Calculated properties

1. amorphous SiO₂ surface bearing 4.1 OH groups per nm², (1-ethyl-1,4-cyclohexadiene)(ethylbenzene)ruthenium adsorbed on a full inhibitor layer of acetic acid (bound by AcOH + OH* → C2H3O2* + H2O; 3.4 per nm²), less one molecule per cell,, slab cell with a surface area of 1.45 nm²: HSE06-D3(BJ)//r2SCAN+rVV10 (remark: not checked against measurements; crowded by its periodic images; one patch of a glass that a learned potential made; the slab has a lower form) E_ads of the molecule (negative = bound) -0.90 eV
2. a-Si₃N₄ with an areal density of 4.3 per nm² for NH₂ and 4.3 per nm² for NH, MoCl5 adsorbed on a full inhibitor layer of dichlorodimethylsilane (bound by SiMe2Cl2 + H* → SiC2H6Cl* + HCl; 2.6 per nm²), less one molecule per cell,, slab cell with a surface area of 1.16 nm²: optB88-vdW//r2SCAN+rVV10 (remark: not checked against measurements; one patch of a glass that a learned potential made; the slab has a lower form) E_ads of the molecule (negative = bound) -1.30 eV